compound & symmetry & system & method & remark & result \\
\hline
monoclinic Ca$_{2}$PtSnO$_{6}$ & P2$_{1}$/c, #14 & Pt-on-Ca antisite (PtCa) & r2SCAN with HSE06 band edges & further charges may be stable & unpaired electrons (charge +2) 0.00; unpaired electrons (charge +1) 1; unpaired electrons (charge 0) 0.00 \\
pucherite (BiVO$_{4}$) & - & F substitutional on O (F$_{O}$), Wyckoff position 8d at (0.15, 0.31, 0.04) & r2SCAN with HSE06 band edges & - & unpaired electrons (charge +1) 0.00; unpaired electrons (charge 0) 1 \\
delafossite CuInO$_{2}$ & R$\bar{3}$m, #166 & Cu-site vacancy (VCu) & r2SCAN with HSE06 band edges & - & unpaired electrons (charge 0) 1; unpaired electrons (charge -1) 0.00 \\
tetragonal Ba$_{4}$In$_{2}$Te$_{2}$Se$_{5}$ & P4/mbm, #127 & In-site vacancy (VIn) & r2SCAN+rVV10 with HSE06 band edges & - & unpaired electrons (charge +3) 0.00; unpaired electrons (charge +1) 0.00; unpaired electrons (charge -1) 0.00; unpaired electrons (charge -2) 1; unpaired electrons (charge -3) 0.00 \\
tetragonal BaGe$_{2}$P$_{2}$ & P4$_{2}$mc, #105 & P-site vacancy (VP) & r2SCAN with HSE06 band edges & - & unpaired electrons (charge +1) 0.00; unpaired electrons (charge 0) 1; unpaired electrons (charge -1) 0.00 \\
hexagonal La$_{3}$CuSiSe$_{7}$ & P6$_{3}$, #173 & N substitutional on Se (NSe), Wyckoff position 6c at (0.11, 0.58, 0.73) & r2SCAN+rVV10 with HSE06 band edges & further charges may be stable & unpaired electrons (charge 0) 1; unpaired electrons (charge -1) 0.00 \\
columbite-type ZnV$_{2}$O$_{6}$ & - & vanadium-on-Zn antisite & r2SCAN with HSE06 band edges & further charges may be stable & unpaired electrons (charge +3) 0.00; unpaired electrons (charge +2) 1; unpaired electrons (charge +1) 2; unpaired electrons (charge 0) 3; unpaired electrons (charge -1) 4; unpaired electrons (charge -2) 5 \\
orthorhombic SrSnS$_{3}$ & Pnma, #62 & S-site vacancy (VS), Wyckoff position 4c at (0.35, 0.25, 0.5) & r2SCAN with HSE06 band edges & - & unpaired electrons (charge +2) 0.00; unpaired electrons (charge +1) 1; unpaired electrons (charge 0) 0.00 \\
tetragonal AlTaO$_{4}$ & I4$_{1}$md, #109 & interstitial Al (Al$_{i}$) & r2SCAN with HSE06 band edges & further charges may be stable & unpaired electrons (charge +3) 0.00; unpaired electrons (charge +2) 1 \\
Sr2TeF2 & I4/mmm & Te vacancy & r2SCAN with HSE06 band edges & further charges may be stable & unpaired electrons (charge +2) 0.00; unpaired electrons (charge +1) 1; unpaired electrons (charge 0) 0.00 \\
CuAu-ordered Ga2AsP & P-4m2 & As on Ga's site & r2SCAN with HSE06 band edges & further charges may be stable & unpaired electrons (charge +2) 0.00; unpaired electrons (charge +1) 1; unpaired electrons (charge 0) 0.00 \\
triclinic Au(SeO$_{3}$)Cl & P$\bar{1}$, #2 & Cl-site vacancy (VCl), 2i site at (0.27, 0.2, 0.43) & r2SCAN+rVV10 with HSE06 band edges & further charges may be stable & unpaired electrons (charge +1) 0.00; unpaired electrons (charge 0) 1 \\
orthorhombic CaTi$_{2}$O$_{5}$ & Pbam, #55 & La substitutional on Ca (LaCa) & r2SCAN with HSE06 band edges & further charges may be stable; Its formation energy is below zero at every Fermi level, so either the crystal takes up this defect in bulk, or a competing phase that would limit it isn't listed & unpaired electrons (charge +1) 0.00; unpaired electrons (charge 0) 1 \\
trigonal BaMg$_{5}$Bi$_{4}$ & P$\bar{3}$m1, #164 & Cr substitutional on Mg (CrMg), 2d position, fractional coordinates 1/3, 2/3, 0.2 & r2SCAN+rVV10 with HSE06 band edges & - & unpaired electrons (charge +1) 3; unpaired electrons (charge 0) 4; unpaired electrons (charge -1) 5 \\
orthorhombic Ba2SiO4 & Pnma & Si vacancy & r2SCAN with HSE06 band edges & further charges may be stable & unpaired electrons (charge +3) 1; unpaired electrons (charge +2) 0.00; unpaired electrons (charge +1) 1; unpaired electrons (charge 0) 0.00; unpaired electrons (charge -2) 0.00; unpaired electrons (charge -3) 1 \\
CaTiTeO6 & P312 & Ca on Ti's site & r2SCAN with HSE06 band edges & further charges may be stable & unpaired electrons (charge -1) 1; unpaired electrons (charge -2) 0.00 \\
orthorhombic Li$_{5}$AlO$_{4}$ & Pbca, #61 & Li-on-Al antisite (LiAl) & r2SCAN with HSE06 band edges & further charges may be stable & unpaired electrons (charge 0) 2; unpaired electrons (charge -1) 1; unpaired electrons (charge -2) 0.00 \\
orthorhombic YWB$_{4}$ & Pbam, #55 & B-site vacancy (VB), 4h position, fractional coordinates 0.21, 0.81, 0.5 & r2SCAN with HSE06 band edges & further charges may be stable & unpaired electrons (charge +1) 0.00; unpaired electrons (charge 0) 1 \\
tetragonal Rb$_{2}$Cu$_{2}$TiS$_{4}$ & P4$_{2}$/mcm, #132 & interstitial S (S$_{i}$) & r2SCAN with HSE06 band edges & - & unpaired electrons (charge +1) 1; unpaired electrons (charge 0) 0.00; unpaired electrons (charge -1) 1 \\
monoclinic In$_{2}$Se$_{3}$ & Cc, #9 & F substitutional on Se (FSe), Wyckoff position 4a (0.12, 0.42, 0.35) & r2SCAN+rVV10 with HSE06 band edges & - & unpaired electrons (charge +1) 0.00; unpaired electrons (charge 0) 1; unpaired electrons (charge -1) 0.00 \\
ZnWN2 & P63/mmc & N vacancy & r2SCAN with HSE06 band edges & - & unpaired electrons (charge +1) 0.00; unpaired electrons (charge 0) 1; unpaired electrons (charge -1) 2; unpaired electrons (charge -2) 1 \\
brookite TiO$_{2}$ & Pbca, #61 & H in an interstitial position (H$_{i}$) & r2SCAN with HSE06 band edges & further charges may be stable & unpaired electrons (charge +1) 0.00; unpaired electrons (charge 0) 1 \\
monoclinic ordered In$_{0.25}$Al$_{0.75}$N & Cm, #8 & N-on-Al antisite (NAl), Wyckoff position 2a (0.5, 0, 0.5) & r2SCAN with HSE06 band edges & further charges may be stable & unpaired electrons (charge +2) 0.00; unpaired electrons (charge +1) 1; unpaired electrons (charge 0) 0.00; unpaired electrons (charge -1) 1 \\
Bi25GaO39 & P1 & Mg on Ga's site & r2SCAN with HSE06 band edges & further charges may be stable & unpaired electrons (charge +2) 1; unpaired electrons (charge -1) 0.00 \\